DFT-PBEsol predicts that ZnPd₂Ca₆ (P6̄2m) has a formation energy of -0.34 eV per atom.

DFT-r2SCAN predicts that Al₄LaSr (F4̄3m) has a formation energy of -0.40 eV per atom.

DFT-r2SCAN predicts that AuGdAs₂ (Cmce) has a formation energy of -0.82 eV per atom.

r2SCAN+rVV10 gives La₂TeI₂ (R3̄m) a formation energy of -1.70 eV per atom.

r2SCAN+rVV10 predicts that Cs2NaLaI6 (Fm-3m) has a formation energy of -1.71 eV per atom.

r2SCAN+rVV10 predicts that Rb2CoTe2 (Ibam) has a formation energy of -0.79 eV per atom.

Experiment gives NiTe2 (P-3m1) a formation enthalpy of -21 kcal/mol (298 K). DFT-r2SCAN predicts that nickel ditelluride (R3̄m) has a formation energy of -0.20 eV per atom.

DFT-r2SCAN predicts that AlScMgO₄ (R3m) has a formation energy of -3.38 eV per atom.

r2SCAN+U+rVV10 predicts that PdMnCl₆ (P3̄1m) has a formation energy of -0.90 eV per atom.

r2SCAN+rVV10 predicts that BaSrS4 (C2) has a formation energy of -1.66 eV per atom.

r2SCAN+rVV10 predicts that MnTlF₄ (C2/c) has a formation energy of -2.63 eV per atom.

DFT-r2SCAN predicts that LuYAc2S6 (P21/c) has a formation energy of -2.49 eV per atom.

DFT-PBE gives Ru₂MgSi₂ (I4/mmm) a formation energy of -0.51 eV per atom.

DFT-r2SCAN gives KAgAc2Se4 (R-3m) a formation energy of -1.74 eV per atom.

DFT-HSE06 gives double perovskite TaInSr₂O₆ a formation energy of -2.77 eV per atom.

DFT-PBE gives PbTiZr₂ (Fm3̄m) a formation energy of 0.02 eV per atom.

DFT-r2SCAN predicts that NpCsF₆ (R3̄) has a formation energy of -3.56 eV per atom.

r2SCAN+rVV10 gives Ni₂NaF₆ (C2) a formation energy of -2.33 eV per atom.

DFT-r2SCAN predicts that SiO₂N (Imma) has a formation energy of -2.25 eV per atom.

DFT-PBE gives B2 BePd a formation energy of -0.58 eV per atom.

DFT-r2SCAN predicts that Zr5RuSb2 (I4/mcm) has a formation energy of -0.66 eV per atom.

DFT-r2SCAN gives TcCuBa₂O₅ (Pmmm) a formation energy of -2.13 eV per atom.

DFT-r2SCAN predicts that ReNd₂O₅ (I4/m) has a formation energy of -3.02 eV per atom.

DFT-PBE gives RbCrCl3 (C2/c) a formation energy of -1.43 eV per atom.